Computed values

monoclinic HfTiSiGe in Pm, #6; PET-OMat-S (machine-learned potential); energy of formation -0.67 eV per atom
rhombohedral ordered Si₀.₅Ge₀.₂₅Sn₀.₂₅ in R3m, #160; PBEsol; energy of formation 0.12 eV per atom
MgZnSe2 in P3m1; PBE (remark: doubtful: it includes the strain energy of another functional's geometry); energy of formation -0.97 eV per atom
orthorhombic ordered Cd₀.₅Zn₀.₅O in Pmmm, #47; LDA; energy of formation -1.05 eV per atom
tetragonal lithium lanthanum copper germanide (LiLaCu₄Ge₄) in P4mm, #99; r2SCAN (remark: doubtful: it includes the strain energy of another functional's geometry); energy of formation -0.27 eV per atom
rhombohedral LuScB₂S₆ in R3̄, #148; r2SCAN; energy of formation -1.31 eV per atom
Li6NAs in P-6m2; PBE (remark: doubtful: it includes the strain energy of another functional's geometry); energy of formation -0.42 eV per atom
hexagonal ordered NbSe₀.₅S₀.₅ in P6̄m2, #187; PET-OMat-S (machine-learned potential); energy of formation -0.72 eV per atom